Computed values

r2SCAN-D4/SMD//B3LYP-D4 run on aqueous reaction Si(OCH3)3(CH=CH2) + H2O → Si(OH)(OCH3)2(CH=CH2) + CH3OH, undissociated molecules at 1 mol/L in pure water, no explicit solvent (remark: checked against only a few measurements) finished: Gibbs energy of reaction at 25 °C = -9.0 kJ/mol
RPBE//rev-vdW-DF2 run on CHNH* → CH* + NH* on the Si-terminated C49-TiSi₂(021) surface (a < c < b) finished: activation barrier from the adsorbed reactant = 0.82 eV
RPBE on rescaled r2SCAN geometries run on CuAl2 (I4/mcm), P trapped at a vacancy of Al, P next to 2 Cu and 4 Al, including the vacancy's formation, P taken from P2 gas, removed Al referred to the pure element (remark: not checked against measurements) finished: solution energy (without zero-point energy) = -0.18 eV, solution energy (with zero-point energy from r2SCAN) = -0.16 eV
DFT-PBEsol run on alpha-Al2O3 (R-3c), Sr on Al's site, charge -1, Sr relaxed off the site finished: on-site force constant of Sr (softest direction) = 10.7 eV/Å², on-site force constant of Sr (intermediate direction) = 28.2 eV/Å², on-site force constant of Sr (stiffest direction) = 28.2 eV/Å²
r2SCAN+rVV10 run on hydrogen-covered silicon (001) 2×1 surface, reaction SiHCl(g) + H* → SiH2Cl* (insertion in a surface bond) at a surface Si atom, 2.36 nm² cell (remark: not checked against measurements) finished: activation barrier (from the adsorbed state) = 0.13 eV, transition-state energy (relative to the separated reactants) = -0.79 eV, reverse barrier = 1.73 eV
rev-vdW-DF2 run on (CH₃)₃CNH₂_ads on molybdenum (110) (remark: this method missed its lab check on binding energies) finished: harmonic free energy of adsorption at 10 Pa (200 °C) = -0.06 eV, harmonic free energy of adsorption at 10 Pa (300 °C) = 0.19 eV, harmonic free energy of adsorption at 10 Pa (400 °C) = 0.45 eV
RPBE//r2SCAN+rVV10 run on W(110) at a terrace loading of 5.3 Cl/nm², etch step *WCl3 + *Cl → WCl4(g) (the W is an adatom, and takes Cl from the terrace), 1.13 nm² cell (remark: not checked against measurements; the open-shell product is less sure) finished: reaction energy (to the separated products) = 2.81 eV, desorption energy of the gaseous product = 2.28 eV
CCSD(T)//ωB97X-D3(BJ) run on reaction GaFCl(g) → GaCl(g) + F(g) (remark: not checked against measurements) finished: bond dissociation energy at 0 K = 3.07 eV
r2SCAN + T-matrix and Boltzmann transport run on monoclinic Ga₂O₃, P_Ga defect, tetrahedral Ga site, charge +2, no free-carrier scattering, 1e20 defects/cm³ (remark: this method missed its lab check on dopants that give free carriers; the longest shear waves are probably too slow) finished: mean phonon-defect scattering rate from the mass change alone (1 THz) = 0.024 ns⁻¹
DFT-r2SCAN run on B2 GaRu (Pm3̄m, No. 221) finished: lattice constant a = 2.998 Å; vs measured: a = 3.01 Å (CsCl type)
ωB97M-V/C-PCM//B3LYP-D4 run on acidic hydrolysis of Ge(OH)₃-F with H₃O⁺ in aqueous solution (Ge–F bond scission), 3 further explicit waters, etchant at 1 mol/L, associative path (remark: this method missed its lab check; probably too high, as the hydronium must stay beside the bond) finished: Gibbs energy of the reactant complex relative to the separated reactants (25 °C) = 35.2 kJ/mol, Gibbs energy of the first transition state relative to the separated reactants (Ge-O forms, 25 °C) = 38.5 kJ/mol, Gibbs energy of the intermediate relative to the separated reactants (adduct, 25 °C) = 40.5 kJ/mol, Gibbs energy of the second transition state relative to the separated reactants (Ge-F breaks and 2 H transfers, 25 °C) = 72.1 kJ/mol, Gibbs energy of the product complex relative to the separated reactants (25 °C) = 50.5 kJ/mol
rev-vdW-DF2//r2SCAN+rVV10 run on AlHMe2 adsorbed on β-Si3N4(0001) with 6.0 NH2 and 6.0 NH per nm², coverage 0.67 per nm², intact (remark: not checked against measurements; counts from the monomer, though the vapour can be largely dimers) finished: adsorption energy (negative if bound) = -1.45 eV
r2SCAN ΔSCF run on diamond-cubic Ge, Sn_Ge-N_Ge complex, at the measured lattice, charge -1, atom: Ge with 1 N at 1.91 Å and 3 Ge at 2.44 to 2.55 Å, 1.9 Å from the defect (remark: such values missed their lab check; one k-point can split like atoms by about 0.3 eV) finished: core-level Ge 2p binding-energy shift (relative to the perfect crystal) = 0.17 eV, initial-state part of the Ge 2p shift (relative to the perfect crystal) = 0.04 eV, final-state (screening) part of the Ge 2p shift (relative to the perfect crystal) = 0.13 eV
HSE06 on r2SCAN+rVV10 geometries run on rock salt AlN with compensating vacancies on 2.08% of the cation sites and compensating vacancies on 2.08% of the N sites, stress-free, Al47N47 cell (remark: this method missed its lab check) finished: calculated band gap (counting any defect levels) = 2.32 eV
ωB97M-V/SMD//B3LYP-D4 with no outer waters and a literature proton hydration energy run on deprotonation of [ReO₂(O₂)(OH)(H₂O)] in water to give [ReO₃(O₂)]⁻, H₂O and H⁺, ligand, in any protonation state: peroxide (remark: this method missed its lab check; the method's mean absolute error on like measurements is 4.1 log units) finished: pKa at 25 °C = -9.2, standard Gibbs energy of reaction at 25 °C = -52.8 kJ/mol
PBEsol on r2SCAN geometries run on an extra Mg atom in densified amorphous SiO2, charge +1, Fermi level at mid-gap, mean over cells' lowest sites (remark: not checked against measurements; the glass is a bond-switching model; charge or spin leaves the guest in some cells) finished: solution energy (against bulk Mg) = 0.67 eV, solution energy (against a free Mg atom) = -1.04 eV
harmonic transition-state theory on RPBE//rev-vdW-DF2 run on cleavage of hydrogen from surface-bound CH₃C(CH)OH, with CH₃C(CH)O and H both staying adsorbed, on NiSi₂(111) terminated by silicon finished: log10 of the forward rate constant in s⁻¹ (200 °C) = 3.3, log10 of the forward rate constant in s⁻¹ (300 °C) = 4.8, log10 of the forward rate constant in s⁻¹ (400 °C) = 5.9, log10 of the backward rate constant in s⁻¹ (300 °C, per site at unit coverages) = 0.1
r2SCAN+rVV10 run on Te-doped polar orthorhombic Hf₀.₅Zr₀.₅O₂ (Pca2₁) with Te on 6.25% of cation sites, stress-free, one quasi-random Hf15Zr15Te2O64 cell, uniform polarization reversal with the polar and spacer layers swapping roles (remark: not checked against measurements; another path to the same state is lower) finished: switching barrier = 101.6 meV per formula unit
a collision-limit estimate on PBE0-D3(BJ) run on gas-phase reaction Ir(allyl)(chd) → Ir(chd) + allyl, chd: 1,3-cyclohexadiene (remark: not checked against measurements) finished: log10 of an upper bound on the high-pressure rate constant in s⁻¹ (200 °C) = -23.8, log10 of an upper bound on the high-pressure rate constant in s⁻¹ (300 °C) = -16.1, log10 of an upper bound on the high-pressure rate constant in s⁻¹ (400 °C) = -10.8
HSE06 on r2SCAN geometries run on amorphous InGaZnO4 of low density (5.53 g/cm³), O atom (bonded to 3 In and 1 Ga; 2.96 Å from the defect) at interstitial H (charge +1; as a hydroxyl; nearest metals Ga at 2.3 Å, Ga at 2.3 Å, Zn at 2.5 Å, In at 2.9 Å and In at 3.0 Å) (remark: such values missed their lab check; a learned potential made the glass; includes a lasting rearrangement of the glass) finished: quadrupole coupling C_Q of ¹⁷O = -3.43 MHz
ωB97M-V/C-PCM//B3LYP-D4 run on the aqueous reaction SiHF(SiH3)2 + H2O → SiHF(OH)(SiH3) + SiH4, undissociated molecules at 1 mol/L in pure water, no explicit solvent (remark: checked against only a few measurements) finished: Gibbs energy of reaction at 25 °C = -116.8 kJ/mol
DFT-r2SCAN run on interstitial O₂ molecule in a-InGaZnO of composition In:Ga:Zn = 5:1:3, at a site beside a void where it rests at charge 0 as a triplet O2 molecule, with O bonded to Zn at 2.40 Å, In at 2.62 Å, and O bonded to no metal, Fermi level at the conduction band minimum, against O2 gas (remark: a learned potential made the glass; not checked against measurements, and a related check on crystals missed; without dispersion; one site in one model; in a larger cell the conduction band may take its electrons) finished: formation energy (charge -1) = 0.79 eV
PBEsol on HSE06 geometries run on HfZrO4 (Pc), Ti on Hf's site, polar orthorhombic phase, Hf and Zr in alternate (001) planes, charge -2, spin 1, about C1 symmetry, nucleus: Zr with 7 O at 2.05 to 2.34 Å, 3.38 Å from the atom with the most spin (remark: hardly checked against measurements for such a metal; the isotropic part is numerically unsure by about 3 MHz; the isotropic part lacks core polarization) finished: isotropic ⁹¹Zr hyperfine coupling a = 4.78 MHz
DFT (LDA) run on wurtzite AlN with 16.7% Gd on the cation sublattice, (0001) film at +3% biaxial strain, one quasi-random Al40Gd8N48 cell, uniform polarization reversal through the layered hexagonal structure (remark: the same calculation in r2SCAN+rVV10 missed its lab check; real films switch at far lower fields) finished: intrinsic coercive field from the path's steepest slope (forward) = 21.2 MV/cm, intrinsic coercive field from the path's steepest slope (backward) = 21.1 MV/cm